PBEsol run on Hf5Fe4Cu (space group P4/mmm), (110) surface, 8.7 Å film finished: electronic density of states near the Fermi level (within about 0.2 eV) = 0.861 states/eV per atom, max. atomic spin moment m_s = 0.878 Bohr magnetons
HSE06 run on MgSnFeF₆ (space group C2), (100) slab, 5.3 Å thick finished: EA = 2.00 eV
PBEsol run on Ag₂CdSiSeTe₃ (space group Cm), (010) slab, 8.8 Å thick finished: specific surface energy = 0.37 J/m^2
r2SCAN+D3(BJ)-ATM run on HfTi2GeO8 (space group Immm) finished: volume per atom = 10.6 Å^3/atom
r2SCAN+D3(BJ) run on Ti₆TaIn₅ (space group Cmmm), (010) slab, 6.6 Å thick finished: electronic density of states near the Fermi level (within about 0.2 eV) = 1.413 states/eV per atom
PET-OMat-S (machine-learned potential) run on ordered ZnSn₀.₅Si₀.₅As₂ (space group I-42m), (100) slab, 11.4 Å thick finished: specific surface energy = 0.67 J/m^2
r2SCAN+D3(BJ) run on ordered Nb₃Se₁.₅S₀.₅ (space group Amm2) finished: electronic density of states near the Fermi level (within about 0.4 eV) = 0.505 states/eV per atom, ΔE_mix vs. I4/mmm Nb₃Se₂ and I4/mmm Nb₃S₂ = 4.125 meV/atom
optB88-vdW run on Ti6Ni7Al16 (space group Fm-3m) (remark: doubtful: it includes the strain energy of another functional's geometry) finished: ΔH_f = -0.57 eV atom⁻¹
BLYP run on Ta₂MoZnGa (space group Pmc2₁) finished: electronic density of states near the Fermi level (within about 0.4 eV) = 0.389 states/eV per atom
SevenNet-0 (machine-learned potential) run on CoPtCu (space group P4mm) finished: B_0 = 178 GPa
r2SCAN+rVV10 run on HfNbCr₄ (space group F-43m), vanadium dopant on a chromium site, site fraction 1/16 finished: substitutional energy = -0.44 eV
optB86b-vdW run on In₂GaAl₃Sb₆ (space group P1), neutral Ga_In (site 2 of 2), periodic cell with 36 atoms finished: theoretical largest eigenvalue gap in the neighborhood of the Fermi level = 0.413 eV, theoretical energy gap between occupied and unoccupied states = 0.413 eV
r2SCAN+D3(BJ)-ATM run on Sr₂La₂O₅ (space group Cmce), (001) slab, 13.6 Å thick finished: E_vac − E_VBM = 4.03 eV
PBEsol run on Nb₅Pd₄As₄, (110)-oriented film, around 7 angstroms thick, outermost palladium swapped out for gold finished: work function φ = 4.75 eV
GLLB-SC run on Ba3Sr3S2Te2Se2 (space group P2/m) finished: conduction-band effective mass = 0.41 m_0
revTPSS run on YSc₄GaN₆ (space group P2/m), O_N (site 4 of 4), site fraction 1/12 (remark: doubtful: it includes the strain energy of another functional's geometry) finished: substitutional energy = -2.81 eV